compound & space group & theory & result \\
\hline
double perovskite Ba$_2$MgMoO$_6$ & - & DFT-r2SCAN & highest nuclear quadrupole resonance frequency of oxygen 0.245 MHz \\
Ba$_2$ZnTeO$_6$ & Fm$\bar{3}$m & DFT-r2SCAN & highest nuclear quadrupole resonance frequency of oxygen 2.42 MHz \\
cubic double perovskite Sr$_2$MgWO$_6$ & - & DFT-r2SCAN & highest nuclear quadrupole resonance frequency of oxygen 0.060 MHz \\
Cs$_2$LiNiI$_6$ & P$\bar{3}$m1 & r2SCAN+U+rVV10 & highest nuclear quadrupole resonance frequency of iodine 199 MHz \\
Ra$_2$ZrTiO$_6$ & Fm$\bar{3}$m & DFT-r2SCAN & highest nuclear quadrupole resonance frequency of oxygen 0.342 MHz \\
Rb2AgIrCl6 & Fm-3m & r2SCAN+rVV10 & highest nuclear quadrupole resonance frequency of chlorine 21.5 MHz \\
BaRhB & P4/nmm & r2SCAN+rVV10 & highest nuclear quadrupole resonance frequency of boron 0.361 MHz \\
Ba$_2$ZnRuO$_6$ & Fm$\bar{3}$m & DFT-r2SCAN & highest nuclear quadrupole resonance frequency of oxygen 1.36 MHz \\